Calculated properties

Compound  Symmetry  Functional  Result
Al4PSb3  I-42m  vdW-DF2  lowest zone-center optical phonon frequency (negative if imaginary) 79.63 cm⁻¹
Ti6GaO  R-3  DFT-PBEsol  lowest zone-center optical phonon frequency (negative if imaginary) 101.5 cm⁻¹; basal-plane resistivity due to electron-phonon scattering at 300 K 119.2 μΩ-cm; c-axis ρe-ph at 300 K 67.54 μΩ-cm; total EPC strength λ 0.430; electron mean free path at 300 K 2.035 nm
CaSbNO2  Ima2  MACE-MPA-0+D3(BJ) (machine-learned potential)  lowest zone-center optical phonon frequency (negative if imaginary) -162.9 cm⁻¹
TiZn  P4/nmm  HISS  lowest zone-center optical phonon frequency (negative if imaginary) 159.1 cm⁻¹